{"compound": "MnSr2O2Cl2", "space_group": "I4/mmm, tetragonal", "system": "+0.8% axial strain in the [001] direction", "method": "DFT-PBEsol", "average DOS within approximately ±0.2 eV of the Fermi level [states/eV per atom]": 0.322, "spin polarisation near the Fermi level [%]": -71.59, "max. atomic spin moment ms [μB]": 3.478, "strain energy [meV/atom]": 0.208, "σ (uniaxial, tension positive) [GPa]": 0.486}
{"compound": "CaPd2Sn", "space_group": "P4/mmm", "method": "DFT (r2SCAN)", "average DOS within approximately ±0.2 eV of the Fermi level [states/eV per atom]": 0.335, "Fermi velocity averaged over the Fermi surface [10⁵ m/s]": 7.212, "Drude plasma energy ħω_p averaged over directions [eV]": 5.710, "unscreened plasma energy in the basal plane [eV]": 4.912, "Drude plasma energy ħω_p along the c axis [eV]": 7.041, "⟨ρλ⟩ (orientational average) [10⁻¹⁶ Ω m²]": 13.01}
{"compound": "ZrGa2-type Al2Ti", "system": "-3% biaxial strain in (100), no Poisson relaxation", "method": "DFT (r2SCAN)", "average DOS within approximately ±0.2 eV of the Fermi level [states/eV per atom]": 0.400, "strain energy [meV/atom]": 26.90, "average in-plane stress (tensile positive) [GPa]": -9.812}
{"compound": "MoTaCN", "space_group": "Pmm2, orthorhombic", "method": "hybrid DFT (HSE06)", "average DOS within approximately ±0.2 eV of the Fermi level [states/eV per atom]": 0.059}
{"compound": "ZnCuPdSr", "space_group": "R3m, rhombohedral", "method": "hybrid DFT (HSE06)", "average DOS within approximately ±0.2 eV of the Fermi level [states/eV per atom]": 0.359, "Fermi velocity averaged over the Fermi surface [10⁵ m/s]": 8.217}
{"compound": "In5RuLa", "space_group": "P4/mmm, tetragonal", "method": "LDA+SOC", "average DOS within approximately ±0.2 eV of the Fermi level [states/eV per atom]": 0.442}
{"compound": "Pt2Nb", "space_group": "Immm, orthorhombic", "method": "rVV10", "average DOS within approximately ±0.2 eV of the Fermi level [states/eV per atom]": 0.603, "Fermi velocity averaged over the Fermi surface [10⁵ m/s]": 5.704}
{"compound": "BaVNiP2", "space_group": "I-4m2", "system": "+0.8% biaxial strain in the (110) plane", "method": "mTASK", "average DOS within approximately ±0.2 eV of the Fermi level [states/eV per atom]": 0.314, "spin polarisation near the Fermi level [%]": 11.42, "max. atomic spin moment ms [μB]": 1.773}
{"compound": "NbMo2TiC4", "space_group": "Pmm2, orthorhombic", "method": "optPBE-vdW", "average DOS within approximately ±0.2 eV of the Fermi level [states/eV per atom]": 0.449}
{"compound": "ScAgCd2", "space_group": "Fm-3m", "system": "+1.6% biaxial strain in the (111) plane, other dimensions held", "method": "rSCAN", "average DOS within approximately ±0.2 eV of the Fermi level [states/eV per atom]": 0.450, "Fermi velocity averaged over the Fermi surface [10⁵ m/s]": 5.949}
{"compound": "CdZr4SiC2", "space_group": "P-6m2, hexagonal", "method": "SCAN+rVV10", "average DOS within approximately ±0.2 eV of the Fermi level [states/eV per atom]": 0.457}
{"compound": "trigonal BaSi2", "space_group": "P-3m1", "method": "OFR2", "average DOS within approximately ±0.2 eV of the Fermi level [states/eV per atom]": 0.298, "Fermi velocity averaged over the Fermi surface [10⁵ m/s]": 5.382}
{"compound": "InAu2Sb", "space_group": "Pm", "system": "+0.75% uniaxial strain along [010]", "method": "WC", "average DOS within approximately ±0.2 eV of the Fermi level [states/eV per atom]": 0.404, "Fermi velocity averaged over the Fermi surface [10⁵ m/s]": 8.998}
{"compound": "epsilon-Ag3Sn", "space_group": "Pmmn", "system": "+0.75% uniaxial strain along [010]", "method": "DFT (r2SCAN)", "average DOS within approximately ±0.2 eV of the Fermi level [states/eV per atom]": 0.249, "strain energy [meV/atom]": 0.290, "σ (uniaxial, tension positive) [GPa]": 0.516}
{"compound": "SnZn3SeTe3", "space_group": "P4/mmm, tetragonal", "method": "hybrid DFT (HSE06)", "average DOS within approximately ±0.2 eV of the Fermi level [states/eV per atom]": 0.187}
{"compound": "Zr6N2O", "space_group": "P-31m, trigonal", "method": "r²SCAN+rVV10", "average DOS within approximately ±0.2 eV of the Fermi level [states/eV per atom]": 0.736}